MACE-MPA-0 (machine-learned potential) predicts that Ir2CuZn in P4mm has a mean atomic volume of 14 Å^3/atom.
DFT (r2SCAN) predicts that ScInAl2O6 in P-3m1 (P = 12 GPa) has a mean atomic volume of 10 Å^3/atom.
hybrid DFT (HSE06) predicts that PtCu2Al in F-43m has a mean atomic volume of 13 Å^3/atom.
AM05 gives SrGa2B2N in I4/mmm a mean atomic volume of 13 Å^3/atom.
DFT (r2SCAN) gives Ti6HfSiC4 in P-6m2 a mean atomic volume of 13 Å^3/atom.
DFT (r2SCAN) gives LiTi2Ir3 in P4/mmm a mean atomic volume of 14 Å^3/atom.
DFT (PBEsol) predicts that BaPbHf2O6 in Imm2 has a mean atomic volume of 14 Å^3/atom.
PET-OMat-S (machine-learned potential) predicts that CaZn2Ga2N4 in Cm has a mean atomic volume of 13 Å^3/atom.
TM gives Rb2PdF2Cl2 in Pmm2 a mean atomic volume of 25 Å^3/atom.
DFT (PBEsol) gives ScHfRuCo in F-43m a mean atomic volume of 16 Å^3/atom.
PET-OMat-S (machine-learned potential) gives CsPN2 in Fd-3m a mean atomic volume of 14 Å^3/atom.
HISS gives SrEuPt2Ge6 in Amm2 a mean atomic volume of 20 Å^3/atom.